Mg19Sc4Ca6 (space group F-43m, No. 216) by DFT (r2SCAN) → average volume per atom 27.4 A^3/atom
Bi4BaLi2O12 (space group C2/m, No. 12) by r²SCAN+rVV10 → average volume per atom 14.7 A^3/atom